| Compound | System | Functional | Remark | Result |
|---|---|---|---|---|
| tricarbonyl(1,3-cyclohexadiene)ruthenium adsorbed on amorphous HfO2 with 6.7 OH per nm² | molecular adsorbate, areal density 0.84 nm⁻² | rev-vdW-DF2//r2SCAN+rVV10 | not checked against measurements; one small patch, and a learned potential made the glass | adsorption energy, defined as E(adsorbate/surface) − E(surface) − E(free adsorbate) -0.84 eV |
| SiH4 adsorbed on bare zinc-blende ZnS(110) | molecular adsorbate, areal density 0.82 nm⁻² | ωB97M-V//r2SCAN+rVV10 | the same calculation in r2SCAN+rVV10 missed its lab check | adsorption energy, defined as E(adsorbate/surface) − E(surface) − E(free adsorbate) -0.40 eV |
| H2O adsorbed on Mo(110) precovered with 6.2 Br per nm² | 1.12 nm² cell | optB88-vdW//rev-vdW-DF2 | the same calculation in rev-vdW-DF2 missed its lab check on clean surfaces | energy of adsorption (negative = exothermic) -0.71 eV; change in adsorption energy relative to the clean surface (positive = weaker binding) -0.02 eV |
| Ta(CH3)3Cl2 adsorbed on N-terminated ε-TaN(10-11) | - | rev-vdW-DF2 | this method missed its lab check; some starts fell apart, so it may be short-lived | energy of adsorption (negative = exothermic) -3.46 eV; formation energy (reference phases: Ta(s), CH4(g), HCl(g), H2(g)) -2.58 eV |
| CF3COOH/Si(100)-(2×1) with OH and H on opposite ends of each dimer and every OH on the same side of the row | molecular adsorbate, areal density 0.85 nm⁻² | r2SCAN+rVV10 | not checked against measurements; at best metastable, as a reacted form is lower in r2SCAN+rVV10 | adsorption energy, defined as E(adsorbate/surface) − E(surface) − E(free adsorbate) -0.83 eV |
| surface-bound MoOBr3 on silicon-terminated Mo3Si(110) | - | r2SCAN+rVV10//rev-vdW-DF2 | the same calculation in rev-vdW-DF2 missed its lab check; some starts fell apart, so it may be short-lived | energy of adsorption (negative = exothermic) -3.63 eV; formation energy (reference phases: Mo(s), HBr(g), H2O(g), H2(g)) -4.40 eV |
| SiH2Br2 on a tetragonal MoSi2(110) surface terminated by both Mo and Si atoms | - | r2SCAN+rVV10//rev-vdW-DF2 | the same calculation in rev-vdW-DF2 missed its lab check; a pose with a barely broken bond is lower; some starts fell apart, so it may be short-lived | energy of adsorption (negative = exothermic) -2.06 eV; ΔE_form with HBr, SiH4 and H2 gases as the energy reference -3.66 eV |
| HI(ads) on CoSi2(110) with Co/Si termination | - | r2SCAN+rVV10//rev-vdW-DF2 | the same calculation in rev-vdW-DF2 missed its lab check; some starts fell apart, so it may be short-lived | energy of adsorption (negative = exothermic) -0.58 eV |